Simulation summary

* Ba2PdO2N (Immm), (001) surface: r²SCAN work function φ 1.89 eV
* Zr11NbSn6(11-20) surface (P-31m): r²SCAN work function φ 4.02 eV
* CaCu5-type LaNi5 (P6/mmm), (30-31) surface: r²SCAN work function φ 3.73 eV; vs measured: LaNi5 (phase not stated): work function 3.47 eV (1200 to 1450 K, thermionic, at maximum emission current, thermionic emission)
* MgBeGa(301) surface (Pnma): r²SCAN work function φ 3.72 eV